{"compound": "tetragonal Ag2HgBr4 (silver tetrabromomercurate(II))", "space_group": "I-42m", "system": "(101)-oriented surface, 5.4 Å film", "method": "PBEsol", "ionisation energy [eV]": 6.2}
{"compound": "hexagonal CaCuBi", "space_group": "P-62m", "method": "PET-MAD-S 1.6 (machine-learned potential)", "lowest zone-centre optic mode frequency (negative when imaginary) [1/cm]": 44.18}
{"compound": "Ca3LaNi8", "space_group": "R3m", "method": "SevenNet-0 (machine-learned potential)", "isotropic shear modulus μ (Hill approximation) [GPa]": 30.14, "aggregate Young's modulus Y (VRH) [GPa]": 81.95, "elastic stiffness c11 [GPa]": 143.1, "elastic stiffness c12 [GPa]": 77.93, "elastic stiffness c13 [GPa]": 71.48, "elastic stiffness c33 [GPa]": 146.4}
{"compound": "orthorhombic Hg2Zn5Se7", "space_group": "Imm2", "system": "neutral V(Se) (site 3 of 4), 28-atom cell", "method": "HSE06", "mean radial shift ⟨Δr⟩ of the defect's first neighbours (negative if inward) [Å]": -0.129, "largest displacement of a host atom [Å]": 1.135}